Simulation summary

We ran AMSET without the carriers' screening of phonons (r²SCAN's bands fitted to HSE06's, with spin-orbit coupling) on PtGeTe (Pca21) (temperature: 600, bands: hse06, carriers: holes, doping: 19) and found that its relative contribution of polar optical phonons to hole scattering in the pure crystal at 600 K is 72 %, its polar optical phonon scattering rate of holes in the pure crystal at 600 K is 19.3 per ps, its electrical conductivity σ computed with AMSET for 10¹⁹ cm⁻³ hole doping at 600 K is 310 S/cm and its S (AMSET, p = 10¹⁹ cm⁻³, T = 600 K) is 332 μV/K. We ran r²SCAN, for the best-conducting or the mean polarisation on LuS$_2$ (P4/nmm) and found that its lowest plasmon energy for the electric field along the most conductive direction or averaged over directions is 2.59 eV. When Cu2SiTe3 (Cmc21) (temperature: 300) is calculated with Boltzmann equation in r²SCAN+rVV10, the orientation-averaged phonon thermal conductivity at 300 K from r²SCAN Boltzmann transport calculations is 7.57 W/(m K), the 300 K lattice thermal conductivity (LTC) in the lowest-κ direction from r2SCAN Boltzmann transport calculations is 7.12 W/(m K), the ratio of κ$_L$ in the most conductive direction to that in the least conductive at 300 K (Boltzmann transport, r²SCAN) is 1.11, the mean relative spectral width of the phonon modes at 300 K from Boltzmann transport theory at the r²SCAN level is 1.13 % and the wave-like tunneling fraction of the lattice thermal conductivity at 300 K from the Boltzmann transport equation with r2SCAN is 1.00 %. We ran r2SCAN on DySb (Fm-3m) and found that its bulk resistivity at room temperature is 22 μΩ cm. We ran HSE06 on BeAl$_{10}$O$_{16}$ (R3m) and found that its computed bandgap is 6.9 eV. We ran HSE06 on ZnPtO2 (P-4m2) (temperature: 300) and found that its maximum directional lattice thermal conductivity κ$_{lat}$ at T = 300 K (BTE with HSE06 force constants) is 50.56 W/(m K), its mean lattice contribution to the thermal conductivity at 300 K with all elements monoisotopic (Boltzmann equation, HSE06) is 43.30 W/(m K), its relative weight of the four-phonon channel in the scattering of phonons that carry heat, from HSE06-based Boltzmann transport at 300 K is 7.5 %, its phonon mean free path at 50% cumulative lattice thermal conductivity at 300 K (BTE, HSE06) is 108.6 nm, its a-axis lattice thermal conductivity at 300 K (BTE, HSE06) is 50.56 W/(m K) and its κ$_{ph}$,b (300 K, HSE06 BTE) is 50.56 W/(m K). We ran r2SCAN on K2Tl2Al3Si3O12Cl (P23) and found that its calculated density is 3.59 g cm⁻³, its energy above the convex hull of competing phases is 19 meV per atom and its atomisation energy per atom is 5.62 eV/atom. We ran r2SCAN on TiBeGe (P6$_3$/mmc) and found that its mean atomic volume is 13 Å3/atom. When ErWB$_4$ (P6/mmm) is calculated with r2SCAN, the formation energy is -0.5 eV/atom. We ran HSE06 on Ba3Ag2Si2Te8 (I-42d) and found that its computed E$_g$^dir is 1.49 eV. When TaMoCN (P3m1) is calculated with r2SCAN, the calculated density is 11.85 g cm⁻³, the atomisation energy per atom is 7.18 eV/atom and the electronic DOS g(E$_F$) is 0.111 per eV per atom. When the (110) Bi$_3$AlO$_6$ surface (Cmc2$_1$) is calculated with r2SCAN, the surface energy σ is 0.4 J m⁻². When Na2TlCl5 (Cmcm) is calculated with HSEsol, the optical dielectric constant is 2.80, the lowest Γ-point optical vibrational wavenumber is 16 cm⁻¹ and the maximum zone-center phonon frequency with LO-TO splitting is 296 cm⁻¹. We ran r²SCANh on CaSnSe$_2$ (I4$_1$/amd) and found that its formation energy is -1.4 eV/atom. We ran HSE06 on PtGeS (P2$_1$3) (carriers: electrons) and found that its smallest direct gap between the first and second conduction bands near the band edge (HSE06, no spin-orbit coupling, up to 5 eV) is 0.08 eV. We ran Boltzmann equation in r²SCAN+U on gaudefroyite (Ca$_4$Mn$_3$O$_3$(BO$_3$)$_3$(CO$_3$)) (remark: without scattering by spins) and found that its mean phonon thermal conductivity κ$_{ph}$ at 300 K and 50 nm grain size calculated using r2SCAN with a Hubbard U correction is 1.9 W/(m K). We ran r2SCAN on the (102) chalcopyrite CdSiP$_2$ surface and found that its surface energy σ is 0.8 J m⁻². When RaTaNbSe4 (Pbcm) (temperature: 600, bands: hse06, carriers: holes, doping: 19) is calculated with phonons at Γ and the response to a field (r²SCAN), the static dielectric constant ε$_s$ (AMSET input) is 15.3 and the effective polar phonon frequency in energy units is 12 meV. We ran r²SCAN+U on K$_5$Ni$_6$O$_{12}$ (P1) and found that its K$_0$ is 46 GPa. When YAl(BO$_3$)$_2$ (R$\bar{3}$) (temperature: 300, grain: 20) is calculated with r2SCAN, the lattice contribution to the c-axis thermal conductivity at 300 K from Boltzmann transport theory at the r2SCAN level is 9.82 W/(m K). We ran r²SCAN+rVV10, harmonic on Be$_8$SnTe$_{10}$ (P222$_1$) and found that its min. optical phonon freq. at Γ (DFT-r2SCAN, neg. if imag.) is 13 cm⁻¹, its highest optical phonon frequency at the Gamma point calculated with r2SCAN without LO/TO splitting is 533 cm⁻¹, its lowest wavenumber of the cell-doubling phonons calculated with r2SCAN (negative if imaginary) is 9 cm⁻¹, its frequency of the leading phonon instability in r²SCAN (negative, 0 if no mode is unstable) is 0 cm⁻¹, its r²SCAN maximum phonon frequency ω$_{max}$ is 533 cm⁻¹ and its first moment of the normalized r2SCAN phonon density of states is 250 cm⁻¹. We ran PBEsol with ACBN0's U's on BaPd$_3$Ti$_4$O$_{12}$ (I23) and found that its mean Hubbard parameter U for the p states of the most electronegative anion (ACBN0) is 6.5 eV. When AgPbZrVO6 (R3m) is calculated with r2SCAN, the calculated density is 7.19 g cm⁻³, the energy above the convex hull of competing phases is 153 meV per atom and the atomisation energy per atom is 5.52 eV/atom. When Cs2WOF6 (Cm) is calculated with HSE06, the formation energy is -2.8 eV/atom.